First-principles data

the gas-phase silylation Ti(CH3)Cl3 + SiHCl3 → Ti(SiCl3)(CH3)Cl2 + HCl by ωB97X-D3(BJ) => reacting Ti-Cl bond length in reactant 1 2.17 Å, Ti–Cl Mayer bond order in the first reactant (reacting bond) 1.15, net charge on the Ti atom in reactant 1 by Hirshfeld partitioning 0.45 e, second reactant's reacting H–Si bond length 1.47 Å, Mayer bond order of the reacting H-Si bond in the second reactant 0.94
transition state of the gas-phase protolysis TiCpCl3 + HBr → TiCpBrCl2 + HCl, singlet path by ωB97X-D3(BJ) => length of the Ti-Cl bond being cleaved 2.48 Å, order of the breaking titanium-chlorine bond from Mayer analysis 0.70, length of the H-Br bond being cleaved 1.61 Å, order of the breaking hydrogen-bromine bond from Mayer analysis 0.55, length of the forming Ti–Br bond 2.78 Å, Mayer bond order of the incipient Ti···Br bond 0.54